Task: estimate the HISS result for oxygen vacancy near the a-HfO2/a-In2O3 interface (a-HfO2 side, 3.0 Å from interface 2, site with 3 Hf nearest neighbors) (remark: one site in one model; shallow levels aren't counted; a lower structure may be missing).
Answer: q for E_VBM ≤ E_F ≤ E_CBM in a-In2O3 2 e